DFT results

* pyrite-type copper diselenide: anisotropic Eliashberg theory in r²SCAN superconducting transition temperature from anisotropic Eliashberg theory with the r2SCAN functional 2.1 K; vs measured: superconducting temperature 2.4 K (pyrite, synthesized under high pressure)
* CuI (cuprous iodide) in No. 194: DFT-r2SCAN mh* along the heaviest direction 3.50 m_e, separation ΔE between the top valence band and the next lower band at the hole band edge 0.00 eV, smallest splitting between the lowest and next conduction bands near the conduction band minimum 1.03 eV, closest approach in energy of the top valence band to the next lower band around the VBM 0.00 eV, r2SCAN mean in-plane electron effective mass me* 0.40 m_e; vs measured: CuI (γ, F-43m): hole mass 1.4 m_e